We ran r2SCAN meta-GGA on orthorhombic TiNiSi (space group Pnma, #62) and found that its mean on site force constant (Ti) is 182 N/m, its mean on site force constant (Ni) is 174 N/m and its mean on site force constant (Si) is 227 N/m.
When Mg6CdZnO8 (space group P4/mmm) is calculated with r2SCAN meta-GGA, the mean on site force constant (Mg) is 161 N/m, the mean on site force constant (Cd) is 272 N/m, the mean on site force constant (Zn) is 128 N/m and the mean on site force constant (O) is 173 N/m.
We ran r2SCAN meta-GGA on HfTiO4 (space group P1, #1) and found that its mean on site force constant (Hf) is 358 N/m, its mean on site force constant (Ti) is 335 N/m and its mean on site force constant (O) is 217 N/m.
We ran r2SCAN meta-GGA on Ca4Bi2O9 (space group P-3c1, #165) and found that its mean on site force constant (Ca) is 140 N/m, its mean on site force constant (Bi) is 444 N/m and its mean on site force constant (O) is 159 N/m.